DFT results

When a C atom (in C6H16HfN2; bonded to 3 H and N; one of 2 alike) of the adsorbed product of the step O-H* + O-Hf(NEtMe)3* → (O)2Hf(NEtMe)2* + HNEtMe (earlier: Hf(NEtMe)4 binds at O-H and loses NEtMe as HNEtMe) on α-cristobalite SiO2(101) with 4.9 single silanols per nm² (coverage 0.61 per nm²) is calculated with HSE06 ΔSCF on r²SCAN+rVV10 geometries (remark: not checked against measurements; the product may have lower forms), the core-level C 1s binding-energy shift relative to C bonded to 3 H and N in gaseous Hf(NEtMe)4, a mean over 4 such atoms is 0.43 eV.